With transition-state theory on optB88-vdW//r²SCAN+rVV10 (no better than guessing on published processes), we obtain for the initial uptake of tricarbonyl(trimethylenemethane)ruthenium after the inhibitor butanethiol (100 Pa; a layer with a one-molecule gap in each cell wherever it stays) on bare (001) face of TiSi2 in the C54 structure versus a-SiO2 with an areal OH density of 4.1 nm⁻² (precursor gas at 10 Pa) (remark: r2SCAN+rVV10 missed its lab check on sticking probabilities; first steps on ideal surfaces, not a film's selectivity; one patch of a glass that a learned potential made; the limits are for a further step that takes 1 s or no time; the reference surface relaxed to a lower form; the slab has a lower form; this approach missed its lab check on selectivity; uptake on TiSi2(001) is rough) a lower-bound log₁₀ uptake-rate ratio, TiSi2(001)/SiO2, at 150 °C of -14.9, a lower-bound log₁₀ uptake-rate ratio, TiSi2(001)/SiO2, at 250 °C of -12.3, a lower-bound log₁₀ uptake-rate ratio, TiSi2(001)/SiO2, at 350 °C of -10.4, a log10 of the TiSi2(001)/SiO2 uptake rate ratio, upper limit, at 150 °C of -10.9, a log10 of the TiSi2(001)/SiO2 uptake rate ratio, upper limit, at 250 °C of -6.8 and a log10 of the TiSi2(001)/SiO2 uptake rate ratio, upper limit, at 350 °C of -3.8.